Within DFT-HSE06, the (001) surface of V11Fe (Immm) (18.6 Å film) (remark: doubtful: it includes the strain energy of another functional's geometry) is found to have a surface energy of 2.8 J/m2.
A neutral La interstitial in La2PoH4 (R-3m) (49-atom cell, from the pure elements) was studied in DFT-PBEsol, where its formation energy equals 3.9 eV.
A (001) film of PtNi2 (thickness of about 11 Å, with substitution of the outermost Ni by Cu) was studied in DFT-r2SCAN, where its density of states within about 0.2 eV of the Fermi level equals 0.985 states/eV per atom, its spin polarisation near the Fermi level equals -76.71 % and its largest spin moment on one atom equals 0.922 μB.
A neutral He interstitial in Sc5Cu2 (C2/c) (28-atom cell, Sc-rich) was studied in DFT-PBEsol, where its formation energy equals 1.6 eV.
Within MACE-MPA-0 (machine-learned potential), monoclinic TiAl5 (C2/m) is found to have a formation energy of -0.2 eV/atom.
Within DFT-PBEsol, tetragonal Ti2RuSi2 (P4/mbm) is found to have a volume of 14 Å³/atom.
Within DFT-PBEsol, a neutral Cr vacancy in tetragonal TiCrIr6 (P4/mmm) (32-atom host supercell, chemical potentials taken from the elemental phases) is found to have a formation energy of 2.8 eV.
Within DFT-r2SCAN, the (010) face of monoclinic Y4CuIn (P21/m) (7.0 Å thick) is found to have a work function of 2.6 eV.
A neutral S antisite on the Se site in monoclinic Rb2Cd2SSe2 (C2/m) (28-atom supercell) was studied in DFT-HSE06, where its theoretical widest gap near the Fermi level equals 2.270 eV and its theoretical gap between filled and empty levels equals 2.270 eV.
Within MS-PBEl, monoclinic ordered Mg0.5Cd0.5S0.5Se0.5 (Pm) is found to have a theoretical widest gap near the Fermi level of 2.023 eV and a theoretical gap between filled and empty levels of 2.023 eV.
SrPtGa (P63/mmc) was studied in HISS, where its density of states within about 0.4 eV of the Fermi level equals 0.475 states/eV per atom.
An I atom occupying a Se lattice site (6-fold site) in rhombohedral Bi3Se4 (R-3m) (1 out of 16) was studied in rVV10, where its substitution energy equals 0.5 eV.
orthorhombic CN (Pnnm) was studied in rev-vdW-DF2, where its theoretical widest gap near the Fermi level equals 3.891 eV and its theoretical gap between filled and empty levels equals 3.891 eV.
Within DFT-HSE06, orthorhombic PtGeS (Pca21) is found to have a theoretical band gap of 1.4 eV.
A neutral Cr vacancy in rhombohedral V4Cr (R-3m) (35-atom supercell) was studied in DFT-r2SCAN, where its mean outward shift of the defect site's first shell of neighbours equals -0.097 Å and its largest shift of a host atom equals 0.118 Å.
Within DFT-r2SCAN, SrCaGe (P-62m) is found to have a lattice constant a of 8.091 Å, a lattice constant c of 4.863 Å, a density of 3.620 g/cm³, a mean distance to the nearest neighbour of 3.179 Å and a shortest distance between two atoms of 3.051 Å.
Within DFT-HSE06, trigonal YF3 (P-3c1) is found to have a lattice constant a of 6.786 Å, a lattice constant c of 6.950 Å, a density of 5.245 g/cm³, a mean distance to the nearest neighbour of 2.298 Å and a shortest distance between two atoms of 2.266 Å. As measured, YF3 (orthorhombic YF3 type, Pnma) has a density of 5.069 g/cm³ (X-ray density, X-ray diffraction).
Within HSEsol, W substituting for Nb in TaNbN (P-3m1) (1 in 8) is found to have a density of states within about 0.4 eV of the Fermi level of 0.333 states/eV per atom.
The (0001) surface of GeSi5 (R32) (12.7 Å film, hydrogen-capped) was studied in HISS, where its electron affinity equals 3.5 eV.
monoclinic Rb2IrO2F4 (C2/m) was studied in DFT-r2SCAN, where its lattice constant a equals 10.21 Å, its lattice constant b equals 6.038 Å and its lattice constant c equals 4.786 Å.
Within HISS, monoclinic ordered GaP0.375As0.625 (P2) is found to have a theoretical widest gap near the Fermi level of 2.283 eV and a theoretical gap between filled and empty levels of 2.283 eV.
The (010) face of orthorhombic In2AlAs3 (Imm2) (12.6 Å thick) was studied in DFT (LDA), where its ionization potential equals 5.1 eV.
tetragonal U2Ru2Sn (P4/mbm) was studied in DFT-PBEsol, where its formation energy equals -0.2 eV/atom.
Within mBEEF, a neutral Ba vacancy in BaAg2InSe4 (I-42m) (32-atom cell) (remark: doubtful: the average over energy may be far from the value at the Fermi level itself, and can even change the other way) is found to have a density of states within about 0.4 eV of the Fermi level of 0.292 states/eV per atom.